tetragonal Pd$_5$InSi (space group #123)
functional: r2SCAN meta-GGA
nearest-neighbour Pd–Si distance: 2.44 Å
nearest-neighbour Pd–In distance: 2.81 Å

orthorhombic BaCa$_2$Ga$_2$Ge$_2$ (space group #71)
functional: r2SCAN meta-GGA
main component V$_{zz}$ of the EFG tensor at Ba: -5.98 ×10²¹ V/m²
Ba-site field-gradient asymmetry parameter: 0.57
absolute value of eQV_zz/h at the barium nucleus: 34.1 MHz
highest zero-field quadrupole resonance frequency of the Ba nuclei: 18.0 MHz
main component V$_{zz}$ of the EFG tensor at Ca: -0.68 ×10²¹ V/m²
Ca-site field-gradient asymmetry parameter: 0.18

monoclinic HfTi$_2$Ni$_3$PdAs$_4$ (space group #6)
functional: r2SCAN meta-GGA
enthalpy of formation: -0.77 eV/atom

Na3Ce5Cl18 (space group P-6)
functional: r2SCAN+U
hull distance: 8 meV per atom
mass per unit volume: 3.61 g/cm³

Hf3V8In (space group R3m)
functional: r2SCAN meta-GGA
net spin magnetic moment including spin–orbit interaction: 1.03 μB per formula unit

tetragonal La$_2$MgIn$_8$ (space group #123)
functional: r2SCAN meta-GGA
L* value: 88
colour parameter a*: -1
color parameter b*: 5
CIELAB chroma C*: 5

orthorhombic Zn$_3$Ti$_2$O$_7$ (space group #36)
functional: r2SCAN + SOC
r2SCAN band gap with spin-orbit coupling: 2.95 eV

orthorhombic Sr$_3$Zn$_3$Si$_2$ (space group #63)
functional: r2SCAN meta-GGA
Drude plasma frequency: 2.15 eV
root mean square (RMS) electron velocity on the Fermi surface: 3.28 ×10⁵ m/s
ρ·λ: 37.5 ×10⁻¹⁶ Ω m²
min. plasma freq.: 1.68 eV
max. plasma freq.: 2.81 eV
ρλ product along the best axis: 22.5 ×10⁻¹⁶ Ω m²